## RhLa3Se2 in I4/mmm
BEEF-vdW results
density of states within about 0.2 eV of the Fermi level: 0.845 states/eV per atom

## Al2Rh6B in Fm-3m, (111) face, film thickness 4.5 Å
r²SCAN+SOC results
calculated band gap: 0.00 eV

## FeYGe2 in R-3m, neutral Y vacancy, supercell size: 32 atoms
r²SCAN+rVV10 results
remark: not the ground state
density of states within about 0.4 eV of the Fermi level: 0.509 states/eV per atom
spin polarisation near the Fermi level: -46.70 %
largest spin moment on one atom: 2.737 μB

## Sn2Cd2MgSe5 in Cm, neutral Sn vacancy (site 2 of 2), vs. pure elements, 30 atoms/cell
hybrid DFT (HSE06) results
remark: doubtful: it includes the strain energy of another functional's geometry
defect formation energy: 0.65 eV

## hexagonal pentatitanium trisilicide, Cu on the Si site, 16.7% Cu substitution
DFT (r2SCAN) results
density of states within about 0.4 eV of the Fermi level: 0.750 states/eV per atom

## Ag3CuGe2S6 in P1
DFT (PBEsol) results
energy of mixing from Cu2GeS3 and Ag2GeS3 in the Cc structure: 4.477 meV/atom

## Nb2ZrC2 in Immm, (100) face, film thickness 4.8 Å
hybrid DFT (HSE06) results
density of states within about 0.2 eV of the Fermi level: 0.529 states/eV per atom

## PbMo3O8 in Immm
DFT (r2SCAN) results
energy of formation: -1.84 eV/atom

## PtSn2S6 in C2/m, nanosheet, 1L
r²SCAN+D3(BJ)-ATM results
ionization energy: 6.63 eV

## Cu5Sc in F-43m
DFT (r2SCAN) results
volume: 13.2 Å³/atom

## V5P3 in P63/mcm, neutral interstitial C, supercell size: 32 atoms
hybrid DFT (HSE06) results
density of states within about 0.4 eV of the Fermi level: 0.579 states/eV per atom

## In2CoTe4 in C2
DFT (PBEsol) results
remark: doubtful
lattice constant c: 6.020 Å

## Ir10Pd2Sc3La6Sb9 in P2, two solute atoms far from each other
DFT (PBEsol) results
remark: doubtful
interaction energy of the pair (negative for attraction): 0.097 eV

## Ge2Si5 in C2/m, (001) face, d_slab = 17.6 Å, hydrogen termination
HISS results
calculated smallest direct gap: 1.807 eV

## Al3AgNi in P3m1, neutral Ag on the Ni site, vs. pure elements, 45 atoms/cell
DFT (LDA) results
remark: doubtful: it includes the strain energy of another functional's geometry
defect formation energy: 1.35 eV

## ZnCo4 in I4/m
DFT (r2SCAN) results
volume: 11.3 Å³/atom